| crystal | case | theory | remark | E_B(Sb 3d5/2) (adsorbate-free surface E_vac = 0, calibrated to one experimental line) [eV] |
|---|---|---|---|---|
| hydroxylated alpha-phase Al₂O₃ (0001) with 15.3 × 10¹⁴ bridging OH groups per cm² | Sb atom (in C4H10O2Sb; bonded to 2 O, and to O of the surface) of the adsorbed product of the step O-H* + Sb(OEt)3 → O-Sb(OEt)2* + EtOH, surface coverage 0.73 nm⁻² | r2SCAN ΔSCF on r2SCAN+rVV10 geometries | its lab check passed, but had no case like this; its calibration, in a metal, may not carry over; the product may have lower forms; less sure, as electrons probably drifted into a level that the hole pulls down | 534.27 |
| hydroxylated α-cristobalite SiO₂(101) (single silanols, 4.9 OH/nm²) | Sb atom (in C3H9ClSbSiTe; bonded to Cl and Te, and to O of the surface) of the adsorbed product of the step O-SbCl2* + Te(SiMe3)2 → O-SbCl(Te(SiMe3))* + SiMe3Cl (earlier: SbCl3 binds at O-H and loses Cl as HCl), surface coverage 0.61 nm⁻² | r2SCAN ΔSCF on r2SCAN+rVV10 geometries | its lab check passed, but had no case like this; its calibration, in a metal, may not carry over; the product may have lower forms; less sure, as electrons probably drifted into a level that the hole pulls down | 535.75 |
| β-Si3N4(0001) with 6.0 NH2 and 6.0 NH per nm² | Sb atom (in C4H12N2Sb; bonded to 2 N, and to N of the surface) of the adsorbed product of the step N-H* + Sb(NMe2)3 → N-Sb(NMe2)2* + HNMe2, coverage 0.67 per nm² | PBEsol ΔSCF on r2SCAN+rVV10 geometries | its lab check passed, but had no case like this; its calibration, in a metal, may not carry over; the product may have lower forms; less sure, as electrons probably drifted into a level that the hole pulls down | 533.50 |